Simulation summary

Q: What does r²SCAN+rVV10 give for Ru(EtCp)2 on bare Al(111) (adsorbed as the whole molecule, 0.91 per square nanometre)?
A: The E$_{def}$(surface) is 0.00 eV, the adsorbate deformation energy is 0.01 eV, the interaction energy of the strained adsorbate and surface in the distortion/interaction analysis is -0.69 eV and the adsorption energy contribution from nonlocal vdW correlation is -0.52 eV.

Q: What does r²SCAN+rVV10 give for EtOH adsorbed on graphite(0001) (coverage 0.77 per nm², intact)?
A: The E$_{def}$(surface) is 0.00 eV, the adsorbate deformation energy is 0.00 eV, the interaction energy of the strained adsorbate and surface in the distortion/interaction analysis is -0.32 eV and the adsorption energy contribution from nonlocal vdW correlation is -0.20 eV.

Q: What does r²SCAN+rVV10 give for N$_{2}$H$_{4}$/Ge(100)-(2×1)-Cl (one Cl bonded to each dimer atom) (adsorbed as the whole molecule, 0.78 per square nanometre)?
A: The E$_{def}$(surface) is 1.33 eV, the adsorbate deformation energy is 0.18 eV, the interaction energy of the strained adsorbate and surface in the distortion/interaction analysis is -2.19 eV, the adsorption energy contribution from nonlocal vdW correlation is -0.28 eV, the adsorption ΔZPE is 0.10 eV and the highest harmonic ν̃ of the adsorbate is 3501 cm⁻¹.

Task: estimate the r²SCAN+rVV10 result for CO on clean Ru(10-10) (adsorbed as the whole molecule, 1.09 per square nanometre).
Answer: E$_{def}$(surface) 0.07 eV, adsorbate deformation energy 0.04 eV, interaction energy of the strained adsorbate and surface in the distortion/interaction analysis -2.45 eV, adsorption energy contribution from nonlocal vdW correlation -0.14 eV, adsorption ΔZPE 0.07 eV and highest harmonic ν̃ of the adsorbate 1991 cm⁻¹

Q: What does r²SCAN+rVV10 give for Hf(NEtMe)4 adsorbed on bare TiN(111), ending in Ti (adsorbed as the whole molecule, 0.68 per square nanometre) (remark: the slab's magnetism is unchecked; the slab's magnetism is probably much exaggerated; at best metastable, as a reacted form is lower in r2SCAN+rVV10)?
A: The E$_{def}$(surface) is 0.16 eV, the adsorbate deformation energy is 2.13 eV, the interaction energy of the strained adsorbate and surface in the distortion/interaction analysis is -5.35 eV and the adsorption energy contribution from nonlocal vdW correlation is -1.43 eV.

Q: What does r²SCAN+rVV10 give for HNMe2 adsorbed on hydroxylated MgO(111), with 13.1 bridging OH per nm² (adsorbed as the whole molecule, 1.09 per square nanometre)?
A: The E$_{def}$(surface) is 0.07 eV, the adsorbate deformation energy is 0.00 eV, the interaction energy of the strained adsorbate and surface in the distortion/interaction analysis is -0.54 eV and the adsorption energy contribution from nonlocal vdW correlation is -0.22 eV.

Q: What does r²SCAN+rVV10 give for RuCp2 adsorbed on GaN(10-10), with one NH2 on each top Ga and one H on each top N (adsorbed as the whole molecule, 1.01 per square nanometre)?
A: The E$_{def}$(surface) is 0.01 eV, the adsorbate deformation energy is 0.00 eV, the interaction energy of the strained adsorbate and surface in the distortion/interaction analysis is -0.64 eV and the adsorption energy contribution from nonlocal vdW correlation is -0.45 eV.

Task: estimate the r²SCAN+rVV10 result for CH$_{4}$ on clean Ni(100) (adsorbed as the whole molecule, 1.04 per square nanometre).
Answer: E$_{def}$(surface) 0.06 eV, adsorbate deformation energy 0.03 eV, interaction energy of the strained adsorbate and surface in the distortion/interaction analysis -0.28 eV, adsorption energy contribution from nonlocal vdW correlation -0.15 eV, adsorption ΔZPE 0.00 eV and highest harmonic ν̃ of the adsorbate 3158 cm⁻¹

Task: estimate the r²SCAN+rVV10 result for MoCl5 adsorbed on bare rutile TiO2(110) (coverage 0.87 per nm², intact) (remark: at best metastable, as a reacted form is lower in r2SCAN+rVV10).
Answer: E$_{def}$(surface) 0.10 eV, adsorbate deformation energy 0.05 eV, interaction energy of the strained adsorbate and surface in the distortion/interaction analysis -1.17 eV, adsorption energy contribution from nonlocal vdW correlation -0.49 eV, adsorption ΔZPE 0.03 eV and highest harmonic ν̃ of the adsorbate 474 cm⁻¹

Task: estimate the r²SCAN+rVV10 result for RuCp2 adsorbed on fluorinated α-Al2O3(1-102), with 8.2 terminal F and 8.2 bridging F per nm² (adsorbed as the whole molecule, 0.82 per square nanometre) (remark: the clean slab may have lower forms; the surface is metastable, as it has a lower form; a bond of the surface opens).
Answer: E$_{def}$(surface) 3.15 eV, adsorbate deformation energy 0.47 eV, interaction energy of the strained adsorbate and surface in the distortion/interaction analysis -5.99 eV and adsorption energy contribution from nonlocal vdW correlation -0.54 eV

Q: What does r²SCAN+rVV10 give for Ti(OiPr)4 adsorbed on hydroxylated wurtzite ZnO(0001), with 5.6 bridging OH per nm² (coverage 0.69 per nm², intact) (remark: partly dissociated, with a bond stretched by over 18%; the slab has an unscreened polarization field; a bond of the surface opens)?
A: The E$_{def}$(surface) is 3.12 eV, the adsorbate deformation energy is 3.06 eV, the interaction energy of the strained adsorbate and surface in the distortion/interaction analysis is -8.90 eV and the adsorption energy contribution from nonlocal vdW correlation is -1.08 eV.

Q: What does r²SCAN+rVV10 give for SiH2(NEt2)2 adsorbed on a free monolayer of h-BN (adsorbed as the whole molecule, 0.74 per square nanometre)?
A: The E$_{def}$(surface) is 0.01 eV, the adsorbate deformation energy is 0.07 eV, the interaction energy of the strained adsorbate and surface in the distortion/interaction analysis is -0.69 eV and the adsorption energy contribution from nonlocal vdW correlation is -0.48 eV.